With r2SCAN+rVV10, we obtain for Nb3S2 (I4/mmm) a calculated electronic band gap of 0.00 eV.

Calculations on Cu2CdSiSe4 (Ama2, #40) with SCAN+rVV10 (remark: doubtful: it includes the strain energy of another functional's geometry) yield a formation energy of -0.29 eV/atom.

With DFT-LDA, we obtain for HfZr2Pt4Ge4 (Immm) a mean density of states in a window of roughly ±0.4 eV centred on EF of 0.370 states/eV per atom.

Calculations on InBiSe2 (Pm) with DFT (PBEsol) yield a calculated electronic band gap of 0.00 eV.

Calculations on LaFCl2 (R3m, #160) (under uniaxial strain of +1.5% in the [1-100] direction, other dimensions fixed) with rev-vdW-DF2 (remark: doubtful: two programs disagree under rev-vdW-DF2) yield a calculated smallest direct gap of 4.438 eV.

With DFT (PBEsol), we obtain for SnZrVS6 (P3m1, #156) (remark: doubtful: it includes the strain energy of another functional's geometry) a formation energy of -0.92 eV/atom.

With DFT (PBEsol), we obtain for Hg2SnSiAs4 (Fmm2, #42) a mean atomic volume of 26.1 A^3/atom.

With DFT-LDA, we obtain for Ti3Pt2NiSi3 (P3m1) (remark: doubtful: the result may have an error that comes from the set-up or the analysis) a conduction-band effective mass of 0.82 m_0.